Within rev-vdW-DF2, CH3C(CH2)OH adsorbed on Ni(111) is found to have a smallest bond length between C of the adsorbate and Ni of the surface of 2.04 Å, a max. C-C bond length (adsorbate) of 1.50 Å and a C–O bond distance in the adsorbate of 1.37 Å.